Computed values

r2SCAN+rVV10 run on Ta₂O₅ glass, reaction Ta-O + HCl → Ta-Cl + H-O of one molecule with one Ta-O bond, one bond chosen as representative, 1.87 Å long, coordination 6 O at the attacked Ta and 2 Ta at the leaving O, angle at that O 135° (remark: a learned potential made the glass; other bonds change too; the molecule splits at another bond first; the attacked bond doesn't fully break) finished: zero-point energy correction to the reaction energy (relative to the free gas and the empty glass) = 0.16 eV
r2SCAN+rVV10 run on otherwise H-passivated Si(001)-2×1 surface, reaction AsHC(CH3)3* → AsH2* + CH2C(CH3)2(g) (β-hydride elimination; the group's β H atom goes to the As atom that bore the alkyl) at the two atoms of one dimer (Si-AsHC(CH3)3 and Si-H), 2.36 nm² supercell finished: change in the reaction energy on including ZPE, with the products fully separated = -0.19 eV
r2SCAN+rVV10 run on SiO₂(101) (α-cristobalite) with a surface hydroxyl density of 4.9 nm⁻² in the form of single silanols, etch step (*NH)3SiF + HF(g) + HF(g) → (*NH)2SiF2 + *NH2 + HF(g) (HF breaking the Si-N back bond, with a second HF as the proton's relay; NH in place of three of the site's O neighbours), 1.63 nm² supercell finished: difference in zero-point vibrational energy between the separated products and the separated reactants = 0.13 eV
r2SCAN+rVV10 run on La₂Si₂O₇ glass, reaction La-O + NH3 → La-NH2 + H-O of one molecule with one La-O bond, attack at La in 8-fold O coordination, breaking a typical 2.64 Å bond to O, which has 1 Si and 3 La nearest neighbors and bond angles of 94°, 98° and 113° with that bond (remark: a learned potential made the glass; other bonds change too; the attacked bond doesn't fully break) finished: zero-point energy correction to the reaction energy (relative to the free gas and the empty glass) = 0.05 eV
r2SCAN+rVV10 run on clean InP(110), etch step (*P)2(*PH)InBr → the surface without it + InBr(g) (InBr leaving; once the site has reacted with 1 HBr), 1.47 nm² supercell finished: ZPE correction to the reaction energy with products fully separated = -0.05 eV
r2SCAN+rVV10 run on Si₀.₅Ge₀.₅(100) 2×1 with a single Cl bonded to each dimer atom, etch step (*Si)2SiCl2 + Cl(g) → (*Si)SiCl3 + *Si• (Cl• breaking the Si-Si back bond; once the site has reacted with 1 Cl2), initial Si coordination: Cl at 2.04, Cl at 2.06, Si at 2.33, Si at 2.34 Å, lateral cell area 1.22 nm² (remark: includes the strain of a crowded layer; one random arrangement of the alloy; the path was followed in a higher electronic state; without the halogen atom's spin-orbit coupling) finished: zero-point vibrational energy correction to the reaction energy, separated reactants to product = 0.03 eV
r2SCAN+rVV10 run on chlorinated monoclinic HfO2(-111), with 9.2 Cl per nm², ligand transfer Cl* + H(Me2amd) → Me2amd* + HCl (Me2amd = N,N'-dimethylacetamidinate), which hands Me2amd to a top Hf atom (originally bonded to 4 O and 3 Cl), 1.31 nm² cell (remark: a far lower form of the product probably exists; a surface atom is also pulled from its site; includes the strain of a crowded layer; the product has a lower form) finished: difference in zero-point vibrational energy between the separated products and the separated reactants = -0.11 eV
r2SCAN+rVV10 run on amorphous Si₃N₄ slab bearing 4.3 NH₂ and 4.3 NH per square nanometer of surface, etch step (*N)2(*NH)Si(OH) + H2O(g) → (*N)(*NH)Si(OH)2 + *NH (H2O breaking the Si-N back bond (to *N)), 1.16 nm² slab cell, reaction at the Si with starting bonds of 1.64 Å to O and 1.71, 1.79 and 1.86 Å to N, of which the 1.86 Å one is cleaved (remark: its edge-sharing tetrahedra may be unusually reactive; one patch of a glass that a learned potential made; one site of one small amorphous model; the surface is metastable, as it has a lower form) finished: change in zero-point energy from the separated reactants to the product = 0.13 eV